Calculated properties

PET-MAD-S 1.6 (machine-learned potential) predicts that ordered SnS0.5Se0.5 (space group R-3m) has a formation energy per atom of -0.42 eV/atom. BLYP predicts that Ca2ZrTiO6 (space group I4/m) has a formation energy per atom of -3.32 eV/atom. PET-OMat-S (machine-learned potential) gives ZrMoMn2Ru4 intermetallic (space group R-3m) a formation energy per atom of -0.10 eV/atom. LDA predicts that ferroelectric orthorhombic zirconium oxide has a formation energy per atom of -4.02 eV/atom. In experiments on ZrO2 (phase not stated), the formation enthalpy is -1095 kJ/mol, or -3.782 eV/atom (298 K).